First-principles data

Q: What does r2SCAN molecular dynamics give for the recoil ejection of Mo from the surface of molybdenum (100) (clean starting surface, added nitrogen coverage 5.1 nm⁻²) (kick along the outward normal to the Mo atom, which has 9 Mo-Mo and 2 Mo-N bonds to the surface and lies 0.44 Å below the highest atom, 0.79 nm² cell at 0 K) (remark: not checked against measurements)?
A: The outward kinetic energy of the emitted molybdenum atom far from the surface, estimated for a recoil of 7.589 eV is 0.08 eV and the outward kinetic energy of the emitted molybdenum atom far from the surface, estimated for a recoil of 10.98 eV is 3.58 eV.